Simulation summary

[r2SCAN] amorphous In-Ga oxide (In:Ga = 1:5), O atom (bonded to 3 Ga; 3.31 Å from the defect) at an O vacancy (charge +2; the missing O was bonded to 3 Ga; nearest metals Ga at 2.2 Å, Ga at 2.6 Å, Ga at 2.9 Å, Ga at 3.1 Å and Ga at 3.1 Å) (remark: not checked against measurements; a learned potential made the glass; without the cell's charged background, about 0.2 eV higher per unit of positive charge; with the core hole its sign may differ): O 1s XPS binding energy shift (initial-state approximation) referenced to the mean of all O sites in the defect-free film = 0.96 eV, change in the atom's initial-state O 1s binding energy on introducing the defect = 0.03 eV
[RPBE] Ti diffusion along the coincidence interface of Mo(001) with TiN(001), matched at 8:9 surface cells, rotated by 45°, TiN strained by -0.7% and -0.7% (remark: the same calculation in r2SCAN missed its lab check; an idealized interface): relative energy of substitutional Ti, referenced to the most stable Ti state there = 0.00 eV, energy of substitutional Ti paired with an Mo-site vacancy, relative to the lowest-energy Ti state there = 0.53 eV, ΔE_int for Ti (interstitial or interstitialcy, relative to the most stable Ti state there) = 1.81 eV
[harmonic transition-state theory on r²SCAN+rVV10//rev-vdW-DF2] WSi₂(112) surface reaction SiH₂I₂* → SiH₂I* + I* (tetragonal structure, Si-terminated slab, 14.5 at./nm² of preadsorbed Si), 1.24 nm² cell (remark: the same calculation in rev-vdW-DF2 missed its lab check on clean surfaces' barriers; the surface itself rearranges; the layer rearranges into a lower form than its reference; an adsorbed state may be short-lived; the barrier may be far too high, as the path may not begin at the reactant's lowest pose; the search may have missed a lower arrangement of the layer): base-10 logarithm of the forward reaction rate constant in s⁻¹ at 200 °C = 8.0, base-10 logarithm of the forward reaction rate constant in s⁻¹ at 300 °C = 8.8, base-10 logarithm of the forward reaction rate constant in s⁻¹ at 400 °C = 9.3
[B3LYP-D4/C-PCM] the first intermediate in the aqueous cleavage of the Si-Si bond of Si(OH)3-Si(OH)3 (a cluster model of silicon) by OH⁻, 3 further explicit waters, etchant at 1 mol/L, associative path; at this point: adduct: Si–Si distance to the leaving group = 2.368 Å
[TASK on r²SCAN+rVV10 geometries] tetragonal PbTiO₃(001) thin film (space group P4mm) with aluminum (001) top and bottom electrodes shorted together, 16 cation planes thick, ending in TiO2 below and PbO above, fcc Al strained to fit the film, abrupt single-domain model, polarized away from the top interface (remark: the same calculation in HSE06 missed its lab check; an electrode reconstructed; sensitive to the k-mesh; carriers spilled into the film in r2SCAN+rVV10, so barriers and fields reflect a pinned band edge, not the interface): conduction-band offset from the electrode Fermi level (P away from the interface) = 0.35 eV, conduction-band offset from the electrode Fermi level (P toward the interface) = -0.53 eV, hole Schottky barrier height with polarization pointing away from the interface = 2.12 eV, hole Schottky barrier height with polarization pointing toward the interface = 2.99 eV
[optB88-vdW//rev-vdW-DF2] H elimination from adsorbed Ir(hfac)(CO)₂, Ir(hfac)(CO)₂* → Ir(CF₃C(O)CC(CF₃)O)(CO)₂* + H*, on Ir(111) at an B precoverage of 23.0 nm⁻², 1.61 nm² cell, hfac: hexafluoroacetylacetonate (remark: the same calculation in rev-vdW-DF2 missed its lab check on clean surfaces' barriers; the surface itself rearranges; the layer rearranges into a higher form than its reference, and a lower one may exist; the layer has a lower arrangement that the search missed; the search may have missed a lower arrangement of the layer): activation energy from the adsorbed reactant = 2.09 eV
[r²SCAN on HSE06 geometries] gallium nitride (GaN), Mn at the Ga position (Mn_Ga), charge +1, spin 3/2, about Cs symmetry, nucleus: Ga with 4 N at 1.93 to 2.01 Å, 3.21 Å from the atom with the most spin (remark: the isotropic part lacks core polarization; in a test radical the isotropic part was over 25% off the all-electron value): ⁶⁹Ga isotropic hyperfine coupling = 19.5 MHz, ⁶⁹Ga anisotropic hyperfine parameter b (A∥ = a + 2b) = 1.26 MHz
[PBE0-D3(BJ)/SMD//B3LYP-D4] wet chemical oxidation of the Si-Ge bond in SiGe (cluster model Si(OH)₃-GeH₃) by aqueous H₂SO₅, 3 further explicit waters, etchant at 1 mol/L, its parts already together, multistep oxidation (remark: this method missed its lab check; the change with temperature is unreliable; ωB97M-V's barriers for Ge and SiGe are far above those from measured etch rates): decadic logarithm of the Eyring–Polanyi rate per bond in s⁻¹ at 80 °C with the pre-formed etchant complex at 1 mol dm⁻³ = 1.0, decadic logarithm of the Eyring–Polanyi rate per bond in s⁻¹ at 130 °C with the pre-formed etchant complex at 1 mol dm⁻³ = 1.2
[r2SCAN] O-deficient orthorhombic Pca2_1 HfO₂ with uncompensated vacancies on 3.12% of the O sites, clamped to the polar phase's (111) plane at 0% biaxial strain, in its own lowest orientation, Hf32O62 cell (remark: not checked against measurements): shortest edge length of the pseudo-cubic unit cell = 5.028 Å, middle pseudocubic lattice parameter = 5.041 Å, largest pseudocubic lattice parameter = 5.243 Å
[rev-vdW-DF2] surface dissociation step CH₃N(CH₂)CH₂CH₂N* + * → CH₂N(CH₂)CH₂CH₂N* + H* on Co/Si-terminated CoSi₂(110) (remark: not checked against measurements): Δ_rE for separately adsorbed species = 0.31 eV
[transition-state theory on r²SCAN+rVV10] a-SiC:H (42 at.% H, Si₄₀C₄₄H₆₀), reaction Si-Si + HBr → Si-Br + H-Si of one molecule with one Si-Si bond, at one 2.39 Å bond picked as typical, with the attacked Si bonded to 1 H, 2 C and 1 Si, and the leaving Si to 2 C and 2 Si at angles of 95°, 115° and 130° to the bond (remark: not checked against measurements; the glass is a bond-switching model; the highest of 2 saddles; no tunnelling or back reaction): log10 of the frequency factor in s⁻¹ at 900 °C, zero-point term included = 13.1
[r²SCAN+rVV10] β-Si₃N₄(0001) surface terminated with 6.0 NH₂ and 6.0 NH per nm², band of the symmetric Si-N stretch of N bonded to Hf and two Si (one mode per cell) at the reacting site after the step N-HfCl(NH2)2* + NH3 → N-Hf(NH2)3* + HCl (earlier: HfCl4 binds at N-H and loses Cl as HCl, then NH3 replaces the grafted group's Cl with NH2, releasing HCl (twice)), 1.5 nm² cell (remark: the product may have lower forms): average interatomic distance in the bonds that stretch = 1.694 Å, Cartesian force constant of the bonded pair projected onto the bond axis = 20.9 eV/Å²
[CCSD(T)//ωB97X-D3(BJ)] gas-phase dissociative ionization e⁻ + InMe(NHtBu) → InMe + NHtBu⁺ (rearranged) + 2 e⁻ (remark: not checked against measurements): thermochemical reaction threshold ΔE(0 K) = 6.44 eV
[HSE06 on r²SCAN geometries] amorphous oxide with a metal composition of In:Ga:Zn = 1:2:1, O atom (bonded to 1 Ga and 3 Zn; 2.82 Å from the defect) at interstitial H (charge +1; as a hydroxyl; nearest metals In at 2.6 Å, Zn at 2.7 Å, In at 2.8 Å, Zn at 2.9 Å and In at 3.0 Å) (remark: such values missed their lab check; a learned potential made the glass): NQCC C_Q for ¹⁷O = 2.12 MHz
[transition-state theory on PBEsol with r²SCAN+rVV10's prefactor] a single Bi adatom at an A step (with a square microfacet) of Cu(111) (remark: the same calculation in r2SCAN+rVV10 missed its lab check on barriers): Γ_hop per path for step descent at 25 °C = 23 s⁻¹, Γ_hop per path for step descent at 100 °C = 3100 s⁻¹, Γ_hop per path for step descent at 250 °C = 830000 s⁻¹, Γ_hop per path for step descent at 400 °C = 1.8e+07 s⁻¹
[PBE0-D3(BJ)/SMD//B3LYP-D4] aqueous cleavage of the Si-Ge bond of SiH-Ge at a corner of a ten-atom cage cut from silicon and capped with H, as on a (111) face, with Si elsewhere (a cluster model of SiGe) by HF2⁻, 3 further explicit waters, etchant at 1 mol/L, associative path (remark: this method missed its lab check): relative Gibbs energy of the pre-reactive complex (25 °C, separated reactants as zero) = 26.1 kJ mol⁻¹, G(TS1) − G(separated reactants) for Si–F formation at 25 °C = 67.2 kJ mol⁻¹, relative free energy ΔG of the adduct IM1 at 25 °C (separated reactants taken as zero) = 60.3 kJ mol⁻¹, ΔG(separated reactants → Int2) at 25 °C, with the bond cleaved and a new substituent on the central atom = 81.4 kJ mol⁻¹, G_rel of the 3rd TS (H transfer, T = 25 °C, zero at separated reactants) = 84.8 kJ mol⁻¹, Gibbs energy ΔG of the post-reactive complex relative to the reactants at infinite separation (25 °C) = 8.9 kJ mol⁻¹
[HSE06 on r²SCAN geometries] amorphous In-Ga-Zn oxide (In:Ga:Zn = 1:1:2), Zn atom (bonded to 4 O; 3.95 Å from the defect) at interstitial H (charge +1; as a hydroxyl; nearest metals Ga at 2.4 Å, Zn at 2.5 Å, Ga at 2.7 Å, Zn at 2.8 Å and In at 2.9 Å) (remark: such values missed their lab check; a learned potential made the glass): nuclear quadrupole coupling constant C_Q of ⁶⁷Zn = 24.9 MHz
[r2SCAN] RhAl in Pm-3m, Zn migration by the vacancy mechanism, on Rh's site, paired with a vacancy of Rh, rich limits set by the pure elements or spontaneous vacancies, ignoring other compounds (remark: this method missed its lab check; an upper bound; diffusion in real samples may be far faster): E_a for diffusion, equilibrium c_v, Rh-rich = 5.24 eV, E_a for diffusion, equilibrium c_v, Al-rich = 3.46 eV
[PBEsol ΔSCF on r²SCAN+rVV10 geometries] bare monoclinic-phase HfO₂ (1̄11) substrate, W atom (in F4W; bonded to 4 F, and to 2 O of the surface) of the adsorbed product of the step WF5* → WF4* + F* (earlier: WF6 dissociates at its bond to F), coverage 0.76 per nm² (remark: its lab check passed, but had no case like this; its calibration, in a metal, may not carry over; the product may have lower forms; less sure, as electrons probably drifted into a level that the hole pulls down; less sure for a transition metal in a compound): binding energy E_b of the tungsten 4f7/2 level with respect to the vacuum level of the surface without adsorbates (calibrated to one measured line) = 41.18 eV
[HSE06-D3(BJ)//r²SCAN+rVV10] a-SiO₂ with 4.1 Si-CH₃ groups/nm², etch step (*O)2Si(CH3)2 + H2O(g) → (*O)2Si(CH3)(OH) + CH4(g) (H2O replacing CH3), at the Si that starts bonded to O at 1.64, O at 1.65, C at 1.84 and C at 1.85 Å, whose 1.85 Å bond breaks, 1.45 nm² cell (remark: not checked against measurements; one patch of a glass that a learned potential made; one site of one small amorphous model): energy change on adsorption of the intact reactant (negative if bound) = -0.41 eV
[PBEsol on HSE06 geometries] monoclinic ZrO2 in P21/c, Al on Zr's site next to interstitial H, charge +1, spin 1/2, about C1 symmetry, nucleus: Al with 6 O at 1.88 to 2.17 Å, part of the defect, 2.95 Å from the atom with the most spin (remark: a lower, rearranged state exists): ²⁷Al nuclear quadrupole coupling constant (NQCC) = 6.62 MHz, Voronoi spin population of the atom = -0.002 electrons
[BEEF-vdW on rev-vdW-DF2 geometries] bare tetragonal SrTiO3(001), TiO2-ended, ordered monolayer of the amine C8H19N (R-NH2 → RNH2*, R = octyl), 3.3 molecules per nm², 1 per cell (remark: this kind of calculation missed its lab check; such changes were mostly too negative): coating-induced work function change Δφ from the vacuum level shift under flat-band conditions = -2.15 eV
[CCSD(T)//ωB97X-D3(BJ)] gas-phase dissociative ionization e⁻ + Ta(vinyl)F4 → Ta(vinyl)F3⁺ + F + 2 e⁻ (remark: not checked against measurements): thermochemical reaction threshold ΔE(0 K) = 13.04 eV
[PBEsol] Cl substituting for Ni at the coincidence interface of Si-terminated NiSi2(111) with Si-terminated 3C-SiC(111), one solute atom per 1.13 nm², matched at 9:13 surface cells, rotated by 13.9°, SiC strained by 2.9% and 2.9% (remark: not checked against measurements; an idealized interface, with no sites tried inside the SiC; the solute relaxes over 1 Å off that site): minimum segregation energy over all sites, relative to a substitutional site in bulk NiSi₂ (negative if bound) = -2.23 eV